Computed values

Mn2CrCo6Ge3 (#12); N12 (remark: doubtful: it includes the strain energy of another functional's geometry); excess enthalpy over a mechanical mixture of P4/mmm MnCo2Ge and P4/mmm CrCo2Ge 3.359 meV atom⁻¹